transition-state theory on HSE06-D3(BJ)//r2SCAN+rVV10 run on methyl-functionalized amorphous SiO2 (model of SiOCH) with 2.8 Si-CH3/nm² and 1.4 OH/nm², (1,3-cyclohexadiene)(p-cymene)ruthenium adsorbed on a full inhibitor layer of (dimethylamino)trimethylsilane (bound by SiMe3(NMe2) + H* → SiC3H9* + C2H7N; 0.7 per nm²), cell footprint 1.45 nm², gas pressure set to 10 Pa (remark: not checked against measurements; one patch of a glass that a learned potential made; the slab may have a lower form; with estimated vibrations) finished: log10 of the equilibrium fractional coverage by the intact molecule, ignoring reactions (250 °C) = -7.3